Calculated properties

PBEsol predicts that Cr₃GaC₂ (P6₃/mmc) has a net moment of 0.25 μB per atom.

r2SCAN predicts that Na₂Ga₇Ge (P4̄m2) has a volume of 20.0 Å³ per atom.

r2SCAN gives B2 ZrZn a width of the hyperbolic range of photon energy of 0.00 eV, a chroma C* of 6, a lightness L* of 80.5, a redness a* of -3, a yellowness b* of 5 and a least plasma energy over polarisations of 2.04 eV.

phonons alone in r²SCAN, at 300 K predicts that Sc₂Ir₃Al (Cmmm) has a mean free path of electrons at 300 K in r2SCAN of 150.9 nm.

r2SCAN gives the (001) face of Tb₄O₄S₃ (Amm2) a surface energy of 1.05 J/m².

an optimally tuned hybrid (PBE-based, with a spin-orbit correction) gives Ag2BeSiS4 (I-4) a calculated excess of the least direct gap over the band gap, by the optimally tuned hybrid of 0.14 eV.

r2SCAN predicts that the (100) surface of antiperovskite Mn3NiN (Pm-3m) has a surface energy of 1.49 J/m².

phonons at Γ and the response to a field (r²SCAN) gives ScInS₃ (I4₁/amd) (temperature: 600, bands: hse06, carriers: electrons, doping: 19) a static permittivity, as AMSET was given it of 13.0 and a polar phonon's effective energy of 40 meV.